According to r2SCAN with semicore states, an In atom (bonded to 6 O at 2.06 to 2.33 Å) in indium zinc oxide (amorphous, 5 In per 1 Zn) (defect-free, melt-quenched sample 2) (remark: such values missed their lab check, which had only other elements; a learned potential made the glass) has a quadrupole coupling C_Q of ¹¹⁵In of 239 MHz.
According to rev-vdW-DF2 on r2SCAN+rVV10 geometries, one Nb atom on suspended graphene containing a single C vacancy (remark: the same calculation in r2SCAN+rVV10 missed its lab check) has a binding energy (at its deepest site, against the free atom, positive if bound) of 8.48 eV, an energy relative to the free atom (at the transition state for passing through) of -4.41 eV, an energy relative to an adatom on the pristine sheet (at its deepest site) of -7.01 eV and an energy relative to an adatom on the pristine sheet (at the transition state for passing through) of -2.94 eV.
According to RPBE, a single Cu adatom on Ir(111) under 3% of biaxial tension (remark: the same calculation in r2SCAN+rVV10 missed its lab check on metal adatoms) has an adsorption energy from the free atom (negative if bound) of -2.863 eV.
According to RPBE, an ordered alloy with Mn substituting for 1 of 8 Al atoms in AlN (P63mc) (wurtzite, charge-neutral Al7MnN8 supercell, space group P3m1, (10-10)[-12-10] shear, other stress components relaxed) has a true shear stress (at 21% shear strain) of 13.8 GPa, a true shear stress (at 22.8% shear strain) of 13.7 GPa and a true shear stress (at 24.5% shear strain) of 12.7 GPa.
According to r2SCAN+rVV10, an isolated slab with 6 metal-atom layers built from bulk ferroelectric Pca21 ZrO2 in the (100) orientation (bulk P along [001], HF surface density of 1 per 26 Å² on each of the two faces) (remark: not checked against measurements; sensitive to the arrangement of H; the k-mesh can miss a band edge) has an ionisation energy (mean of both faces) of 7.98 eV, an electron affinity (mean of both faces) of 3.51 eV and a calculated band gap (counting any surface states) of 4.5 eV.
At the DFT (r2SCAN) level, the C–O complex (C_Si–O_C) in 4H-SiC (4H polytype, 0 charge state, Si site with 4 C neighbors at 1.88–1.89 Å and C site with 4 Si neighbors at 1.88–1.90 Å) (remark: such values missed their lab check) shows an initial-state C 1s binding-energy shift from the perfect crystal (one atom 1.5 Å from the defect's centre) of 1.68 eV, an initial-state C 1s binding-energy shift from the perfect crystal (mean over 2 atoms 2.1 Å from the defect's centre, the lower in value of 2 sorts there) of 0.47 eV, an initial-state C 1s binding-energy shift from the perfect crystal (one atom 2.1 Å from the defect's centre, the higher in value of 2 sorts there) of 0.52 eV, an initial-state C 1s binding-energy shift from the perfect crystal (mean over 2 atoms 3.8 Å from the defect's centre) of 0.21 eV, an initial-state C 1s binding-energy shift from the perfect crystal (mean over 2 atoms 4.1 Å from the defect's centre) of 0.13 eV and an initial-state C 1s binding-energy shift from the perfect crystal (one atom 4.3 Å from the defect's centre) of -0.28 eV.
According to DFT-PBEsol, the band of the Ge-H stretch of GeH bonded to three Ge (3 modes per cell) at the reacting site after the step Si2H6(g) → Si2H5* + H* (at two bonded surface atoms (bare Ge and bare Ge)) on otherwise H-covered Ge(110) (1.4 nm² cell) (remark: the product may have lower forms) has a harmonic wavenumber (intensity-weighted mean) of 1980 cm-1.
According to ωB97M-V//PBE0-D3(BJ), the gas-phase reaction ZnCpCl → ZnCl + Cp (remark: not checked against measurements; unsure, as CCSD(T) disagrees) has a bond dissociation enthalpy at 298 K of 285.0 kJ/mol, a Gibbs energy of reaction at 298 K and 1 bar of 230 kJ/mol, a Gibbs energy of reaction at 500 K and 1 bar of 192 kJ/mol and a Gibbs energy of reaction at 700 K and 1 bar of 154 kJ/mol.
According to optB88-vdW//rev-vdW-DF2, cleavage of oxygen from surface-bound MoO2I2, with MoOI2 and O both staying adsorbed, on Mo5Si3(110) terminated by silicon (remark: the same calculation in rev-vdW-DF2 missed its lab check; it probably has a faster way to split) has an activation barrier from the adsorbed reactant of 0.38 eV and an energy of the transition state relative to the gas-phase reactant of -2.98 eV.
According to transition-state theory on RPBE with r2SCAN+rVV10's prefactor, a single Mo adatom on Cu(100) with Ni in a quarter of its top layer (remark: not checked against measurements; functionals disagree on its spin; the added element's arrangement is assumed) has a rate per path of hopping in the easiest direction (25 °C) of 0.23 s⁻¹, a rate per path of hopping in the easiest direction (100 °C) of 100 s⁻¹, a rate per path of hopping in the easiest direction (250 °C) of 100000 s⁻¹ and a rate per path of hopping in the easiest direction (400 °C) of 4.7e+06 s⁻¹.
At the ωB97M-V//ωB97X-D3(BJ) level, gaseous Sn(OH)⁻ (triplet, anion of: hydroxotin) (remark: the singlet is spin-contaminated, so the true gap is probably about twice this) shows an electronic energy of the singlet relative to the triplet of 0.16 eV.
According to rev-vdW-DF2//r2SCAN+rVV10, the etch step (*Si)3SiF + F(g) → (*Si)2SiF2 + *Si• (F• breaking the Si-Si back bond) on Si(111) with one H on each top Si atom (1.15 nm^2 surface supercell) (remark: r2SCAN+rVV10 missed its lab check on barriers; a barrierless path may exist; its electronic state is in doubt; semilocal DFT tends to lower or remove radicals' barriers; the etchant has already bound at the start; the saddle may be that of another motion) has an activation barrier (from the start of the path) of 0.44 eV and a transition-state energy (relative to the separated reactants) of -3.07 eV.
At the r2SCAN+rVV10 level, planar-constrained hexagonal h-GaN with 8.33% of the cations replaced by Gd (Ga44Gd4N48 SQS supercell, one configuration, coherent with wurtzite (0001) at -1% biaxial strain) (remark: not checked against measurements) shows an energy relative to the wurtzite film of 558.4 meV per formula unit.
At the rev-vdW-DF2 level, CH3O adlayer on the Pt(111) surface (cell cross-section 1.29 nm^2) shows a mean formation energy per adsorbate (0.8 per nm², against CH4(g), H2O(g) and H2(g)) of 1.56 eV, a mean formation energy per adsorbate (3.1 per nm², against CH4(g), H2O(g) and H2(g)) of 1.57 eV, a mean formation energy per adsorbate (4.7 per nm², against CH4(g), H2O(g) and H2(g)) of 1.57 eV, a mean formation energy per adsorbate (6.2 per nm², against CH4(g), H2O(g) and H2(g)) of 1.59 eV, a mean formation energy per adsorbate (7.8 per nm², against CH4(g), H2O(g) and H2(g)) of 1.65 eV and a mean formation energy per adsorbate (8.6 per nm², against CH4(g), H2O(g) and H2(g)) of 1.74 eV.
According to ωB97M-V//ωB97X-D3(BJ), the gas-phase dissociative ionization e⁻ + SiEtCl3 → SiCl3 + C2H5⁺ + 2 e⁻ (remark: not checked against measurements) has a thermochemical threshold energy at 0 K of 11.92 eV.
At the hybrid DFT (HSE06) level, H_i in a-In-Ga-Zn-O (In:Ga:Zn = 4:2:3) (remark: a learned potential made the glass; not checked against measurements; the RPA puts such levels lower in energy; some of its traps are shallow in r2SCAN, and may ionise in a larger cell) shows a standard deviation over sites of the transition level (+1/-1) of 0.22 eV and a standard deviation over sites of the transition level (+1/-1, after any downhill hop at each charge) of 0.21 eV.
At the scalar-relativistic LDA level, an isolated I⁰–Bi⁰ atom pair (lowest state found, impact parameter b = 0, vs. Ecm) (remark: not checked against measurements; lacks spin-orbit coupling, which matters here) shows a distance of closest approach (at 1 eV) of 2.134 Å, a distance of closest approach (at 3 eV) of 2.051 Å, a distance of closest approach (at 10 eV) of 1.871 Å, a distance of closest approach (at 30 eV) of 1.630 Å and a distance of closest approach (at 100 eV) of 1.324 Å.
According to ωB97M-V without VV10//ωB97X-D3(BJ), gaseous BCl(NMe3) (name: chloro(trimethylamine)boron) has a dipole moment of 6.16 D.
At the CCSD(T) with measured sublimation enthalpies and rev-vdW-DF2's formation energy of the solid level, the reaction 3 Mo(CO)6(g) + SiH3N(CH3)2(g) → Mo3Si(s) + CH3NCH2(g) + 18 CO(g) + 2 H2(g) shows a reaction enthalpy at 298 K of 7.56 eV.
According to r2SCAN+rVV10, a surface O atom (bonded to H and 2 Hf; level with the surface's top heavy atom; one of 4 alike) of hydroxylated (001) surface of monoclinic HfO2 with 7.6 bridging OH groups per nm² has a bond length O-H of 0.96 Å, a shortest bond length O-Hf of 2.13 Å and a longest bond length O-Hf of 2.20 Å.
According to HSE06-D3(BJ)//r2SCAN+rVV10, the reaction MoCl5 → MoCl4* + Cl* (with one of the surface's O pulled off it and onto the Mo in the product's settled form, so that the unit has no bond to the surface) on amorphous Al2O3 with 7.2 OH/nm² (simulation cell cross-section 1.11 nm²) (remark: not checked against measurements; one patch of a glass that a learned potential made; other bonds change too; the slab has a lower form) has a reaction energy (from the separated reactants to the adsorbed products, with the surface annealed) of -3.46 eV.
At the DD-PBE0 on HSE06 geometries level, the C interstitial (C_i) in quartz (SiO2) (P3221) (charge -1, spin 1/2, about C1 symmetry, nucleus: O with 2 Si at 1.62 to 1.63 Å, 2.76 Å from the atom with the most spin) shows an isotropic ¹⁷O hyperfine coupling a of -4.47 MHz, an axial ¹⁷O hyperfine coupling b (A∥ = a + 2b) of -2.09 MHz, a quadrupole coupling eQVzz/h of ¹⁷O of -5.17 MHz and a net spin on the atom (in its Voronoi cell) of 0.012 electrons.
According to hybrid DFT (HSE06), an N vacancy near the interface of Si3N4 on the polar faces of Al0.25Ga0.75N (3.3 Å into Al0.25Ga0.75N from interface 2, N-face Al0.25Ga0.75N (000-1) / Si3N4, mixed 1 Al, 3 Ga coordination) (remark: one site in one model) has a net spin moment (charge state -1) of 0.00 μB and a shortest distance across the vacancy, Ga-Ga (charge state -1) of 2.97 Å.
At the HSE06-D3(BJ)//r2SCAN+rVV10 level, the reaction Ga (adatom) + In (top layer) → Ga (top layer) + In (adatom) (an adatom's exchange into the top layer) on clean InN (10-10) (periodic surface cell, 1.61 nm²) (remark: not checked against measurements; its electronic state is in doubt) shows a reaction energy of -1.07 eV and a reaction energy (to the product, at the best site found) of -1.18 eV.
According to PBE0-D3(BJ)/SMD//B3LYP-D4, the aqueous cleavage of the In-O bond of In(OH)2(H2O)-OSn(OH)3 (a cluster model of an oxide of In, Ga, Zn or Sn, such as IGZO or ITO) by acid hydrolysis with H3O⁺ (3 extra explicit H2O, [etchant] = 1 M, hydrolysis pathway) (remark: this method missed its lab check; the change with temperature is unreliable; the metal has fewer neighbors than in many solids, so may react far more easily than its film; the metal may hold too few waters; ωB97M-V's barriers on metals are below measured ones; forms with a further bridge, which can be much lower, were left out) has a log10 of the Eyring rate per bond in s⁻¹ (80 °C, 1 mol/L of etchant) of 5.8 and a log10 of the Eyring rate per bond in s⁻¹ (160 °C, 1 mol/L of etchant) of 6.8.
According to RPBE//rev-vdW-DF2, the surface reaction CH3CHCHC_ads → CH2CHCHC_ads + H_ads on single-crystal Ru(0001) has an activation barrier from the adsorbed reactant of 0.48 eV.
According to PBEsol ΔSCF on HSE06 geometries, a Ga atom (bonded to 3 O at 1.85 to 1.98 Å and 1 Zn at 2.48 Å; 5.2 Å from the defect's centre; 1.1 Å into the amorphous In3GaZn2O8 from the interface) at an O vacancy with added H (charge +1; 0.4 Å into the amorphous HfO2 from the interface) in a stack of amorphous HfO2 on amorphous In3GaZn2O8 (remark: atoms' shifts narrowly missed their lab check; one small model of the interface; atoms move off their sites; the passivant doesn't stay bonded at the defect) has a core-level Ga 2p binding-energy shift (relative to the mean line inside the amorphous In3GaZn2O8 without the defect) of -0.09 eV, an initial-state part of the Ga 2p shift (relative to the mean line inside the amorphous In3GaZn2O8 without the defect) of 0.48 eV and a final-state (screening) part of the Ga 2p shift (relative to the mean line inside the amorphous In3GaZn2O8 without the defect) of -0.57 eV.
At the rev-vdW-DF2 level, a bilayer of H-WSTe (S-W-Te from the bottom) on WSe2 in AbA CbC stacking (sites lettered from the bottom, anions in capitals, strained to a common lattice) (remark: not checked against measurements) shows a calculated band gap of 0.6 eV.
At the RPBE ΔSCF on r2SCAN+rVV10 geometries level, a Si atom (bonded to H and 3 N) of intact adsorbed SiH(NMe2)3 on adsorbate-free (111) surface of CoSi2 with Si/Co/Si as its top three atomic layers (areal coverage of 0.91 per square nanometer) (remark: its lab check passed, but had no case like this; at best metastable, as a reacted form is lower; the hole is probably overscreened in this small cell) shows a core-level Si 2p3/2 binding energy (from the Fermi level, calibrated to one measured line) of 102.35 eV and a core-level Si 2p3/2 binding-energy shift (relative to the substrate's own line) of 2.85 eV.
According to HSE06 ΔSCF on r2SCAN+rVV10 geometries, an N atom (in C2H6N; bonded to 2 C, and to Si of the surface) of reacted SiMe2(NMe2)2 (split into C4H12NSi (on Ge and Si) and C2H6N (on Si)) on clean Si0.5Ge0.5(100)-p(2×2) with buckled dimers (areal coverage of 0.82 per square nanometer) (remark: not checked against measurements; one random arrangement of the alloy; other products may be lower) has a core-level N 1s binding-energy shift (relative to N bonded to 2 C and Si in gaseous SiMe2(NMe2)2) of -0.52 eV.
According to r2SCAN+rVV10//rev-vdW-DF2, splitting of chemisorbed SiHI3 into adsorbed SiHI2 and an iodine adatom on Si-terminated C54-type TiSi2(111) (remark: the same calculation in rev-vdW-DF2 missed its lab check) has an activation barrier from the adsorbed reactant of 0.33 eV and an energy of the transition state relative to the gas-phase reactant of -0.32 eV.
According to B2GP-PLYP-D3(BJ)//ωB97X-D3(BJ), the gas-phase dissociative electron attachment e⁻ + WF5(OEt) → WF5 + OEt⁻ (remark: not checked against measurements) has a thermochemical threshold energy at 0 K of 2.50 eV.